HfNbTa2Ge2 [Cmcm]
functional: DFT-PBEsol
remark: doubtful: the cell and its end members may not have kept one structure
energy of mixing from HfTaGe and NbTaGe in the I4/mmm structure: -5.644 meV/atom